Calculated properties

FeSc2Hf4Sb2 in Amm2 was studied in GGA-PBE, where its ΔEf equals -0.40 eV/atom.

Within PBE+D3(BJ), Sb2SSeTe in R3m (remark: without LO-TO splitting) is found to have a highest phonon wavenumber at q = 0 (without LO–TO splitting) of 232 cm⁻¹.

Within SevenNet-0 (machine-learned potential), the (010) surface of Zr4CN3 in C2/m (8.1 Å thick film) is found to have a surface formation energy of 2.34 J/m².

A neutral Ge interstitial in GeSi3 in Pmma (32-atom cell, Si-rich) was studied in PET-OMAD-S (machine-learned potential) (remark: doubtful: a label or description may not fit the structure that was computed), where its defect formation energy equals 3.27 eV.

Within GGA-PBEsol, MoTaC2 in P-6m2 is found to have a V/N of 10.7 A^3/atom.

S_Pt^{0} in a sheet of platinum disulfide (36-atom simulation cell, Pt-rich chemical potentials) was studied in LAK (remark: doubtful: it includes the strain energy of another functional's geometry), where its defect formation energy equals 4.25 eV.

Within HSE, trigonal Te in P3121 is found to have a calculated lowest direct band-gap energy E_dir of 0.613 eV. Experiment gives Te (P3121) a band gap of 0.33 eV (hexagonal).

ZrHf in C2/m was studied in GGA-PBE, where its average DOS within approximately ±0.4 eV of the Fermi level equals 1.016 states/eV per atom, its ħω_p (directional average) equals 3.945 eV, its ρ0λ averaged over transport directions equals 14.27 10⁻¹⁶ Ω m² and its enthalpy of mixing ΔH_mix with respect to pure P63/mmc hafnium and P63/mmc zirconium equals 3.141 meV atom⁻¹.

Within GGA-PBEsol, the (100) surface of LaTeF in P4/nmm (10.6 Å thick film) is found to have a mean nearest-neighbor separation of 2.652 Å, a slab thickness between the outermost nuclei of 11.37 Å and a shortest interatomic distance of 2.354 Å.

CaFCl in P6_3/mmc was studied in r2SCAN+rVV10, where its calculated lowest direct band-gap energy E_dir equals 6.179 eV.

Within r²SCAN, a 2D slab of WTiS2Se2 is found to have an electron work function of 6.03 eV.

The (11-20) surface of Cd5STe4 in R3m (9.0 Å film) was studied in GGA-PBEsol, where its ionization energy equals 5.39 eV.